First-principles data

compound & symmetry & case & method & remark & surface energy γ [J m⁻²] \\
\hline
Cs$_{2}$HgP & R$\bar{3}$m, rhombohedral & (10$\bar{1}$4) surface & r2SCAN+rVV10 & - & 0.3 \\
perovskite CaNbO$_{3}$ & - & (011) surface & r²SCAN & - & 1.4 \\
SrPt$_{3}$Se$_{4}$ & Pm$\bar{3}$n, cubic & (110) surface & r2SCAN+rVV10 & perhaps lowered by a distortion & 0.8 \\
La$_{3}$Rh$_{2}$Ge$_{4}$ & C2/m, monoclinic & (100) surface & r²SCAN & - & 1.0 \\